Calculated properties

crystal & space group & system & theory & computed band gap E$_{g}$ [eV] \\
\hline
Cd4HfSnO8 & P2/m & at 7.5 GPa & HSE06@PBE & 2.57 \\
Ta$_{2}$Nb$_{5}$VN$_{8}$ & P3m1 & external pressure of 12 GPa & DFT (PBEsol) & 0.00 \\